formula & symmetry & case & method & remark & result \\
\hline
NbPt$_{2}$ & Immm, #71 & (010) face, thickness t = 7.9 Å & PBE & doubtful: it includes the strain energy of another functional's geometry & surface energy 2.7 J/m² \\
CaCl$_{2}$ (calcium dichloride) & R$\bar{3}$m, #166 & 2D slab, number of layers: 3 & HSE06@PBE & - & electron affinity (EA) 1.8 eV \\
W$_{3}$GeSi$_{5}$ & Cm, #8 & (010) face, thickness t = 4.6 Å & PET-MAD-S 1.6 (machine-learned potential) & - & surface energy 2.1 J/m² \\
CsCl-type LiAg & Pm-3m & (110) surface, 13.4 Å film & PBE & - & surface energy 0.6 J/m² \\
TaMoS$_{2}$Se$_{2}$ & P$\bar{6}$m2, #187 & substitutional As impurity at the Se site (As$_{\mathrm{Se}}$), substitution level 1/8 & PBE+D3(BJ) & doubtful & electronic density of states near the Fermi level (within about 0.4 eV) 0.515 states/eV per atom \\
MoSeTe & P6$_{3}$mc, #186 & - & MACE-MPA-0+D3(BJ) (machine-learned potential) & - & Hill shear modulus 26.68 GPa; VRH-averaged elastic modulus E 67.80 GPa; C11 129.9 GPa; C12 32.76 GPa; C13 21.12 GPa; C33 63.20 GPa \\
SrSc$_{2}$HfGe$_{2}$ & I4mm, #107 & neutral missing Ge atom (V$_{\mathrm{Ge}}$) (9-fold site), 30 atoms/cell & r2SCAN & doubtful: the average over energy may be far from the value at the Fermi level itself, and can even change the other way & electronic density of states near the Fermi level (within about 0.4 eV) 0.930 states/eV per atom \\
chalcopyrite lithium indium ditelluride & - & (110) face, thickness t = 9.2 Å & PBE & - & valence band maximum below the vacuum level 5.6 eV \\
α-zirconium monosilicide & - & (100) face, thickness t = 10.5 Å & PBE & - & mean nearest-neighbor separation 2.581 Å; slab thickness between the outermost nuclei 8.908 Å; min. internuclear distance 2.446 Å \\
Si7Ge & P-43m & P substituting for Ge, 1 in 4 & HSE06 & doubtful & total magnetic moment per cell 0.248 Bohr magnetons; max. atomic spin moment m$_{s}$ 0.002 Bohr magnetons \\
BiTeCl (bismuth tellurium chloride) & P6$_{3}$mc, #186 & neutral interstitial Bi (Bi$_{\mathrm{i}}$), biaxially strained by -1% in the (0001) plane (ordered-cell indices), supercell of 24 atoms, chemical potentials of the pure elements & PBE+D3(BJ) & - & E$_{form}$ 1.9 eV \\
LiPbOI & C2/m & (010) surface, 6.1 Å film & r2SCAN+rVV10 & - & calculated min. direct gap 3.200 eV \\